When Br atom adsorption on the (111) surface of Cu in Fm-3m (unreconstructed vicinal (557) surface, close-packed A-type steps (square microfacet), terrace width 12.4 Å, one Br per 7.6 Å of step length, Br at a mid-terrace fcc hollow site, bound to 3 terrace Cu atoms) is calculated with PBEsol (remark: converged only to about 0.04 eV), the change in the work function from the clean surface's is 0.00 eV.